First-principles data

monoclinic Tl2HBr3 [C2/c]
functional: r²SCAN+SOC
hole-band spin splitting: 0.00 meV
valence-band linear Rashba/Dresselhaus spin-splitting coefficient: 0.00 eV Å
spin-orbit-induced spin splitting in the conduction band: 0.00 meV
conduction-band spin-splitting coefficient α: 0.00 eV Å

triclinic C15H12N6O3Zn [P-1]
functional: r²SCAN+rVV10
electron effective mass parallel to the layers: 11 m_e
electron DOS mass mde: 9.0 m_e
effective density of states in the conduction band at 300 K: 6.7e+20 cm⁻³
energy of the next conduction band above the lowest one: 0.06 eV
valence-band hole effective mass: 4.3 m_e
hole mass mh along the layers: 3.2 m_e

monoclinic sodium lithium platinum oxide (NaLiPtO3) [P21/m]
functional: r2SCAN
electron DOS mass mde: 5.2 m_e
effective density of states in the conduction band at 300 K: 3e+20 cm⁻³
energy of the next conduction band above the lowest one: 0.13 eV
valence-band hole effective mass: 4.9 m_e
valence band DOS mass: 6.7 m_e
effective density of states in the valence band at 300 K: 4.4e+20 cm⁻³

orthorhombic intermetallic SrLa5Au6 [Cmmm]
functional: r2SCAN
mean atoms-in-molecules (AIM) charge on Sr: 1.34 e
mean atoms-in-molecules (AIM) charge on La: 1.50 e
mean atoms-in-molecules (AIM) charge on Au: -1.48 e

barylite (BaBe2Si2O7) [Pnma]
functional: r²SCAN+SOC
hole-band spin splitting: 0.00 meV
valence-band linear Rashba/Dresselhaus spin-splitting coefficient: 0.00 eV Å
spin-orbit-induced spin splitting in the conduction band: 0.00 meV
conduction-band spin-splitting coefficient α: 0.00 eV Å

tetragonal intermetallic FeRhPdPt [I-4m2]
functional: r2SCAN
occupation n_3d per Fe atom: 6.4
mean energy of the filled iron 3d states measured from the Fermi level: -3.72 eV
occupation n_4d per Rh atom: 8.3
mean energy of the filled rhodium 4d states measured from the Fermi level: -2.68 eV
occupation n_4d per Pd atom: 9.2
mean energy of the filled palladium 4d states measured from the Fermi level: -3.45 eV

MnFe2Co3 [P4/mmm]
functional: r2SCAN
bulk modulus B0: 207 GPa

monoclinic intermetallic TiIrSn [Cm]
functional: r2SCAN
modulus of rigidity (G): 68.8 GPa
Young's modulus of elasticity: 180 GPa
Poisson's ratio (μ): 0.31
ρ_calc: 10.6 g/cc
bulk modulus B: 151 GPa
elastic anisotropy index Aᵁ: 0.23